Computed values

Calculations on a regular Zn-O bond near the interface of amorphous Al2O3 on amorphous InGa3Zn2O8 (0.5 Å into the amorphous InGa3Zn2O8 from interface 2, total charge 0, reaction: Zn-O + H2 → Zn-H + H-O) with RPBE (remark: one path at one site in one model; the H2 is bound to the site; the start is hardly a minimum; not checked against measurements) yield an energy barrier from the initial state to the transition state of 0.02 eV and an energy change of the reaction (products minus reactants) of -0.06 eV.

With HISS, we obtain for an O vacancy near the interface of HfO2/SiO2 on Si(001) (model 2) (0.8 Å into the amorphous SiO2 from interface 1, the upper (001) face of Si against SiO2, total charge 0, reaction: Si-Si + H2O → Si-OH + H-Si) (remark: one path at one site in one model; not checked against measurements) an energy barrier from the initial state to the transition state of 1.04 eV, an activation energy for the reverse reaction, Ea,r of 2.98 eV and an energy change of the reaction (products minus reactants) of -1.94 eV.

With HSE06 hybrid DFT, we obtain for a vacant N site near the interface of Si3N4 on both polar faces of GaN (6.0 Å into the GaN from interface 2, the N face, (000-1), of GaN against Si3N4, total charge +1, reaction: the N vacancy + H2 → 2 H on its cations) (remark: one path at one site in one model; the H2 is bound to the site; the start is hardly a minimum; not checked against measurements) an energy barrier from the initial state to the transition state of 0.03 eV and an energy change of the reaction (products minus reactants) of -1.83 eV.

Calculations on oxygen vacancy near the a-Al2O3/a-InGaZnO4 interface (2.4 Å into the amorphous InGaZnO4 from interface 1, total charge 0, reaction: the O vacancy + H2 → 2 H on its cations) with HSE06 hybrid DFT (remark: one path at one site in one model; the reactants have a lower arrangement; not checked against measurements) yield an energy barrier from the initial state to the transition state of 0.04 eV and an energy change of the reaction (products minus reactants) of -1.46 eV.

With r2SCAN meta-GGA, we obtain for oxygen vacancy near the a-HfO2/a-In3GaZn2O8 interface (0.8 Å into the amorphous HfO2 from interface 1, total charge +2, reaction: H in the O vacancy + H on a nearby anion → the vacancy + H2) (remark: one path at one site in one model; the reactants have a lower arrangement; not checked against measurements) an energy barrier from the initial state to the transition state of 0.16 eV and an energy change of the reaction (products minus reactants) of -0.95 eV.

Calculations on a regular Si-O bond near the interface of HfO2/SiO2 on Si0.75Ge0.25(001) strained to Si (0.5 Å into the amorphous SiO2 from interface 1, the upper (001) face of Si0.75Ge0.25 against SiO2, total charge 0, reaction: Si-O + NH3 → Si-NH2 + H-O) with HISS (remark: one path at one site in one model; may include a change elsewhere in the stack; not checked against measurements) yield an energy barrier from the initial state to the transition state of 3.14 eV.

Calculations on oxygen vacancy near the Al2O3/GaN(0001) interface (1.1 Å into the amorphous Al2O3 from interface 1, the Ga face, (0001), of GaN against Al2O3, total charge +1, reaction: H in the O vacancy → the vacancy + H on a nearby anion) with HSE06 hybrid DFT (remark: one path at one site in one model; not checked against measurements) yield an energy barrier from the initial state to the transition state of 1.90 eV, an activation energy for the reverse reaction, Ea,r of 0.69 eV and an energy change of the reaction (products minus reactants) of 1.20 eV.

Calculations on a near-interface Ga dangling bond with three N back-bonds at SiO2 on both polar faces of Al0.25Ga0.75N (0.6 Å into the Al0.25Ga0.75N from interface 1, the metal face, (0001), of Al0.25Ga0.75N against SiO2, total charge 0, reaction: Ga• + H2 → Ga-H + H) with HSE06 hybrid DFT (remark: one path at one site in one model; the H2 is bound to the site; the released atom ends up bonded, not free; not checked against measurements) yield an energy barrier from the initial state to the transition state of 1.31 eV, an activation energy for the reverse reaction, Ea,r of 1.21 eV and an energy change of the reaction (products minus reactants) of 0.10 eV.

With r2SCAN+rVV10, we obtain for a Si dangling bond backed by two C and one N near the nitrided SiO$_2$/4H-SiC(11$\bar{2}$0) interface (0.6 Å into the 4H-SiC from interface 2, total charge 0, reaction: Si• + H2 → Si-H + H) (remark: one path at one site in one model; a doubtful saddle; no saddle lies above both ends; the same calculation in HSE06 missed its lab check) an energy barrier from the initial state to the transition state of 0.46 eV.

With r2SCAN meta-GGA, we obtain for an O vacancy near the interface of SiO2 on relaxed Si0.25Ge0.75(001) (0.1 Å into the Si0.25Ge0.75 from interface 1, total charge 0, reaction: Si-Si + H2O → Si-OH + H-Si) (remark: one path at one site in one model; not checked against measurements) an energy barrier from the initial state to the transition state of 2.07 eV, an activation energy for the reverse reaction, Ea,r of 1.81 eV and an energy change of the reaction (products minus reactants) of 0.26 eV.

With HSE06 hybrid DFT, we obtain for an N vacancy near the interface of Si3N4 on Si(001) (0.1 Å into the Si from interface 1, total charge +1, reaction: among the atoms of the N vacancy + H2, a step that breaks H-H and forms Si-H and Si-H) (remark: one path at one site in one model; a more direct path may be much lower; not checked against measurements) an energy barrier from the initial state to the transition state of 0.33 eV and an activation energy for the reverse reaction, Ea,r of 2.29 eV.

Calculations on trivalent Si center back-bonded to two N atoms and one O atom near the Si(001)/Si4O5N2 interface (4.1 Å into the amorphous Si4O5N2 from interface 1, total charge 0, reaction: Si-H → bare Si + H on a nearby anion) with RPBE (remark: one path at one site in one model; an end point may not be fully relaxed; more than one step, with one saddle converged; the path dips below its start; not checked against measurements) yield an energy barrier from the initial state to the transition state of 1.47 eV.

Calculations on oxygen vacancy near the a-HfO2/a-InGaZnO4 interface (6.7 Å into the amorphous InGaZnO4 from interface 2, total charge +1, reaction: H in the O vacancy → the vacancy + H on a nearby anion) with HISS (remark: one path at one site in one model; not checked against measurements) yield an energy barrier from the initial state to the transition state of 1.82 eV, an activation energy for the reverse reaction, Ea,r of 0.99 eV and an energy change of the reaction (products minus reactants) of 0.83 eV.

With RPBE, we obtain for a Si dangling bond (backed by two Si and one O) near the interface of SiO2 on Si(001) under 1.5% biaxial tension (0.7 Å into the Si from interface 2, total charge 0, reaction: Si• + H2 → Si-H + H) (remark: one path at one site in one model; the released atom ends up bonded, not free; the same calculation in HSE06 missed its lab check) an energy barrier from the initial state to the transition state of 0.40 eV, an activation energy for the reverse reaction, Ea,r of 0.46 eV and an energy change of the reaction (products minus reactants) of -0.06 eV.

Calculations on a Ga dangling bond (backed by two As and one O) near the interface of Al2O3 on cation-terminated In0.5Ga0.5As(001) (0.5 Å into the In0.5Ga0.5As from interface 2, the lower cation-terminated (001) face of In0.5Ga0.5As against Al2O3, total charge 0, reaction: Ga-H + H2O → Ga-OH + H2) with HSE06 hybrid DFT (remark: one path at one site in one model; an end point may not be fully relaxed; more than one step, with one saddle converged; not checked against measurements) yield an energy barrier from the initial state to the transition state of 0.80 eV.

With RPBE, we obtain for a regular Si-O bond near the interface of Al2O3 on Si(001) (0.0 Å into the Si from interface 1, the upper (001) face of Si against Al2O3, total charge 0, reaction: Si-O + H2 → Si-H + H-O) (remark: one path at one site in one model; not checked against measurements) an energy barrier from the initial state to the transition state of 2.28 eV, an activation energy for the reverse reaction, Ea,r of 0.42 eV and an energy change of the reaction (products minus reactants) of 1.86 eV.

With RPBE, we obtain for an O vacancy near the interface of orthorhombic Hf0.5Zr0.5O2(100) on amorphous SiO2 (5.0 Å into the amorphous SiO2 from interface 1, total charge 0, reaction: Si-Si + a free H atom → Si• + H-Si, or a bridge of H) (remark: one path at one site in one model; may include a change elsewhere in the stack; the start is hardly a minimum; not checked against measurements) an energy barrier from the initial state to the transition state of 0.02 eV and an energy change of the reaction (products minus reactants) of -1.49 eV.

With HSE06 hybrid DFT, we obtain for an O vacancy near the amorphous Al2O3/β-Ga2O3(-201) interface (5.0 Å into the amorphous Al2O3 from interface 1, total charge +1, reaction: H in the O vacancy → the vacancy + H on a nearby anion) (remark: one path at one site in one model; the reactants have a lower arrangement; not checked against measurements) an energy barrier from the initial state to the transition state of 2.68 eV and an energy change of the reaction (products minus reactants) of 2.03 eV.

With LC-ωPBE, we obtain for a Si dangling bond (Si₂Ge back-bonds) near the interface of SiO2 with Si0.5Ge0.5(001) strained to the Si lattice (0.8 Å into the Si0.5Ge0.5 from interface 2, total charge 0, reaction: Si• + HF → Si-F + H) (remark: one path at one site in one model; the bonds that change differ from those named; the released atom ends up bonded, not free; not checked against measurements) an energy barrier from the initial state to the transition state of 1.36 eV, an activation energy for the reverse reaction, Ea,r of 1.97 eV and an energy change of the reaction (products minus reactants) of -0.60 eV.

With HISS, we obtain for an O vacancy near the interface of amorphous SiO2 on amorphous InGaZnO4 (model 2) (5.4 Å into the amorphous SiO2 from interface 1, total charge 0, reaction: Si-Si + H2S → Si-SH + H-Si) (remark: one path at one site in one model; an end point may not be fully relaxed; not checked against measurements) an energy barrier from the initial state to the transition state of 2.42 eV, an activation energy for the reverse reaction, Ea,r of 1.94 eV and an energy change of the reaction (products minus reactants) of 0.48 eV.

With HISS, we obtain for a Si dangling bond (Si₂Ge back-bonds) near the interface of SiO2 with Si0.75Ge0.25(110) strained to the Si lattice (0.8 Å into the Si0.75Ge0.25 from interface 2, total charge 0, reaction: Si• + H2 → Si-H + H) (remark: one path at one site in one model; the released atom ends up bonded, not free; the same calculation in HSE06 missed its lab check) an energy barrier from the initial state to the transition state of 1.17 eV, an activation energy for the reverse reaction, Ea,r of 0.46 eV and an energy change of the reaction (products minus reactants) of 0.71 eV.

Calculations on host Hf-O bond close to the interface of an amorphous HfO2 film on amorphous InGa3Zn2O8 (1.7 Å into the amorphous HfO2 from interface 1, total charge 0, reaction: Hf-O + H2 → Hf-H + H-O) with r2SCAN+rVV10 (remark: one path at one site in one model; not checked against measurements) yield an energy barrier from the initial state to the transition state of 1.30 eV, an activation energy for the reverse reaction, Ea,r of 0.66 eV and an energy change of the reaction (products minus reactants) of 0.64 eV.

With RPBE, we obtain for an O vacancy near the interface of a-Al2O3 on In2O3(001) in the bixbyite (Ia-3) structure (2.5 Å into the bixbyite In2O3 from interface 2, total charge 0, reaction: the O vacancy + H2 → 2 H on its cations) (remark: one path at one site in one model; not checked against measurements) an energy barrier from the initial state to the transition state of 0.50 eV, an activation energy for the reverse reaction, Ea,r of 1.05 eV and an energy change of the reaction (products minus reactants) of -0.56 eV.

Calculations on oxygen vacancy near the a-Al2O3/a-In3GaZn2O8 interface (6.6 Å into the amorphous In3GaZn2O8 from interface 2, total charge +1, reaction: H in the O vacancy → the vacancy + H on a nearby anion) with HSE06 hybrid DFT (remark: one path at one site in one model; not checked against measurements) yield an energy barrier from the initial state to the transition state of 0.87 eV.

Calculations on a near-interface N-Si2 dangling bond in the Si2N2O/Si(001) system (0.9 Å into the amorphous Si2N2O from interface 1, total charge +1, reaction: N-H + H in a bond of the channel → bare N + H2) with HSE06 hybrid DFT (remark: one path at one site in one model; a route with other bond changes is lower; an end point may not be fully relaxed; more than one step, with one saddle converged; the path dips below its start; not checked against measurements) yield an energy barrier from the initial state to the transition state of 1.66 eV.

Calculations on oxygen vacancy near the a-Al2O3/a-SiO2 interface (1.2 Å into the amorphous Al2O3 from interface 1, total charge +2, reaction: H in the O vacancy + H on a nearby anion → the vacancy + H2) with HSE06 hybrid DFT (remark: one path at one site in one model; more than one step, with one saddle converged; the reactants have a lower arrangement; not checked against measurements) yield an energy barrier from the initial state to the transition state of 0.58 eV.

With HSE06+D3(BJ), we obtain for near-interface V_S, amorphous HfO2 on 1L WS2 (1.5 Å into the monolayer WS2 from interface 1, total charge +1, reaction: H in the S vacancy → the vacancy + H on a nearby anion) (remark: one path at one site in one model; not checked against measurements) an energy barrier from the initial state to the transition state of 1.72 eV, an activation energy for the reverse reaction, Ea,r of 2.93 eV and an energy change of the reaction (products minus reactants) of -1.20 eV.

Calculations on a Ge dangling bond back-bonded to three Ge atoms near the GeO2/Ge(001) interface (0.9 Å into the Ge from interface 1, total charge +1, reaction: Ge-H + H in a bond of the channel → bare Ge + H2) with HISS (remark: one path at one site in one model; an end point may not be fully relaxed; more than one step, with one saddle converged; the reactants have a lower arrangement; not checked against measurements) yield an energy barrier from the initial state to the transition state of 1.16 eV.

With HISS, we obtain for oxygen vacancy near the a-HfO2/a-In2O3 interface (1.0 Å into the amorphous HfO2 from interface 1, total charge +1, reaction: H in the O vacancy → the vacancy + H on a nearby anion) (remark: one path at one site in one model; not checked against measurements) an energy barrier from the initial state to the transition state of 1.80 eV, an activation energy for the reverse reaction, Ea,r of 1.89 eV and an energy change of the reaction (products minus reactants) of -0.08 eV.

With HISS, we obtain for oxygen vacancy near the a-HfO2/a-InGaZn4O7 interface (0.9 Å into the amorphous InGaZn4O7 from interface 2, total charge +1, reaction: H in the O vacancy → the vacancy + H on a nearby anion) (remark: one path at one site in one model; not checked against measurements) an energy barrier from the initial state to the transition state of 1.37 eV, an activation energy for the reverse reaction, Ea,r of 1.36 eV and an energy change of the reaction (products minus reactants) of 0.01 eV.

Calculations on an O vacancy near the interface of amorphous ZrO2 on amorphous Al2O3 (0.1 Å into the amorphous Al2O3 from interface 1, total charge +1, reaction: H in the O vacancy → the vacancy + H on a nearby anion) with r2SCAN meta-GGA (remark: one path at one site in one model; not checked against measurements) yield an energy barrier from the initial state to the transition state of 2.24 eV, an activation energy for the reverse reaction, Ea,r of 0.06 eV and an energy change of the reaction (products minus reactants) of 2.18 eV.

Calculations on an N dangling bond (backed by three Al) near the interface of Al2O3 on Al0.25Ga0.75N(0001) (1.1 Å into the Al0.25Ga0.75N from interface 2, the N face, (000-1), of Al0.25Ga0.75N against Al2O3, total charge 0, reaction: N• + H2 → N-H + H) with HISS (remark: one path at one site in one model; the start was held apart, and is no minimum; the H2 is bound to the site; the released atom ends up bonded, not free; a doubtful saddle; no saddle lies above both ends; not checked against measurements) yield an energy barrier from the initial state to the transition state of 0.00 eV.